First-principles data

r2SCAN with HSE06 band edges predicts that Vac(Ca) in calcium carbodiimide (CaCN2) in R-3m (in the growth limit that most favours this defect) has a formation energy with Fermi level at valence band top (charge +2) of 7.32 eV, a formation energy with Fermi level at valence band top (charge 0) of 6.44 eV, a formation energy with Fermi level at valence band top (charge -1) of 6.76 eV and a formation energy with Fermi level at valence band top (charge -2) of 8.21 eV.
r2SCAN with HSE06 band edges predicts that N(In) in ordered In0.75Al0.25N in Cm (2a position, fractional coordinates 0, 0, 0, equilibrated with the crystal's decomposition phases) (remark: further charges may be stable) has a formation energy with Fermi level at valence band top (charge +2) of 3.40 eV.